monoclinic S1 Se3 Zn4 (space group No. 8) by B1WC → computed VBM–CBM gap 2.38 eV
SrCuTeF (space group P4/nmm), +2.4% uniaxial strain along [100], other dimensions held by r2SCANh → computed VBM–CBM gap 2.35 eV
triclinic La4 Na2 O1 S11 Ta2 (space group No. 1), at 4.5 GPa by r²SCAN → computed VBM–CBM gap 1.59 eV
tetragonal lithium orthoniobate (space group No. 121) by GAM → computed VBM–CBM gap 5.34 eV